First-principles data

When a (11-20) slab of InAgTi (P6_3/mmc, hexagonal) (thickness t = 4.6 Å) is calculated with HSE06, the work function is 4.3 eV.